DFT results

With transition-state theory on r2SCAN+rVV10 (no better than guessing on published processes), we obtain for the initial uptake of MoOCl4 after the inhibitor acetic acid (100 Pa; a full layer wherever it stays) on clean W(110) surface versus an a-SiO₂ surface with 4.1 OH groups per nm² (partial pressure of the precursor: 10 Pa) (remark: this method missed its lab check on sticking probabilities; first steps on ideal surfaces, not a film's selectivity; one patch of a glass that a learned potential made; the limits are for a further step that takes 1 s or no time; the slab has a lower form; this approach missed its lab check on selectivity; uptake on W(110) is rough) a lower limit of log10 of the uptake rate on W(110) over that on SiO2 (250 °C) of 12.1 and a upper limit of log10 of the uptake rate on W(110) over that on SiO2 (250 °C) of 19.4.